r²SCAN run on RuCoNiAl3 (P4mm), Pb(Al) defect (next to 6 Al, 4 Co and 4 Ni), 1 in 12 finished: density of states within about 0.4 eV of the Fermi level = 0.391 states/eV per atom, spin polarisation near the Fermi level = 4.65 %, net spin moment of the cell = 1.931 μB, largest spin moment on one atom = 0.691 μB
r²SCAN run on Si3C (P-6m2), (11-20) surface, 8.5 Å film finished: mean distance to the nearest neighbour = 2.024 Å, distance between the film's outermost nuclei = 8.383 Å, shortest distance between two atoms = 1.369 Å
r2SCAN+SOC run on YCu4P2 (P42/mnm) (remark: doubtful: it includes the strain energy of another functional's geometry) finished: formation energy = -0.6 eV per atom
GGA-PBEsol run on (11-20)-oriented ScPbIO6 surface (P312), 8.1 Å film finished: ionization energy = 7.2 eV